PBE run on AlGa3BAs5 (#160) (remark: doubtful: the cell and its end members may not have kept one structure) finished: energy of mixing from Ga4BAs5 and Al4BAs5 in the R3m structure = 6.385 meV/atom